Computed values

- 1T-HfSe2 (P-3m1), sheet, 4 layers: DFT (LDA) E_vac − E_VBM 5.63 eV
- SrCa₂F₆ (Immm, no. 71), (110) slab, slab thickness = 9.8 Å: HSE06@PBE computed bandgap energy 8.49 eV
- Y4HfZrO10 (Amm2): hybrid DFT (HSE06) computed largest Eg near the Fermi energy 5.832 eV, computed E_gap (HOMO-LUMO) 5.832 eV
- ordered LiTa₀.₅Nb₀.₅O₃ (Amm2, no. 38), (010) slab, slab thickness = 13.3 Å: HSE06@PBE E_vac − E_VBM 8.84 eV
- Bi₈O₈Te₃Se (C2/m, no. 12): rev-vdW-DF2 (remark: doubtful: it includes the strain energy of another functional's geometry) alloy formation enthalpy from the I4/mmm parent compounds Bi₂O₂Se and Bi₂O₂Te 5.327 meV per atom
- SrAu₂O₄ (I4₁/a, no. 88), neutral Sr monovacancy, supercell size: 28 atoms: DFT-PBEsol net magnetic moment of the simulation cell (spin only) 2.001 Bohr magnetons, max. atomic spin moment ms 0.129 Bohr magnetons
- ordered WS₀.₅Se₁.₅ (Pmc2₁, no. 26), isolated sheet, 2-layer: PBE+D3(BJ) (remark: doubtful) electron affinity 4.05 eV
- ordered InP₀.₅Sb₀.₅ (Cm, no. 8): DFT-PBE (remark: doubtful) Hill-averaged shear modulus GH 23.94 GPa, polycrystalline Young's modulus (Hill) 61.20 GPa, Poisson's ratio (Hill) 0.278, Vickers hardness (empirical model) 3.615 GPa, polycrystalline longitudinal elastic wave velocity vl 3.908 km/s, transverse elastic wave velocity in the polycrystal 2.166 km/s
- CsCl-type rubidium iodide (Pm3̄m, no. 221), Se atom occupying an I lattice site, on 1 of 16 sublattice sites: DFT-PBE substitutional energy 2.48 eV
- SrCuSb (P6₃/mmc, no. 194), Ge atom occupying a Sb lattice site, on 1 of 8 sublattice sites: LAK N(E) within ~0.4 eV of EF 0.122 states/eV per atom
- ThCoSi3 (I4mm), (100) surface, 12.4 Å film: SevenNet-l3i5 (machine-learned potential) surface energy γ 1.15 J m-2
- Ba2ZrPbO6 (I4/m): DFT-PBEsol density 7.400 g cm⁻³, mean NN distance 2.229 angstrom, length of lattice vector a 5.943 angstrom, unit-cell edge length c 8.501 angstrom, average distance d_avg from Pb to the 6 nearest atoms 2.169 angstrom, average distance d_avg from Zr to the 6 nearest atoms 2.081 angstrom